FePb2TaO6 [Fm-3m, no. 225]
functional: PBE
remark: not the ground state
volume: 13.2 Å³ per atom

NbSnSSe3, freestanding sheet
functional: revPBE
density of states within about 0.2 eV of the Fermi level: 0.410 states/eV per atom